Calculated properties

With r2SCAN, we obtain for the As_Al substitutional defect near the Al2O3/In0.5Ga0.5As(001) interface (cation-terminated In0.5Ga0.5As face) (5.8 Å into the amorphous Al2O3 from interface 1, the upper cation-terminated (001) face of In0.5Ga0.5As against Al2O3, at a site bonded to 5 O) (remark: one site in one model; one charge is only metastable; the same calculation in HSE06 missed its lab check) a defect transition level (+2/+1) above E_V of In0.5Ga0.5As of 0.25 eV.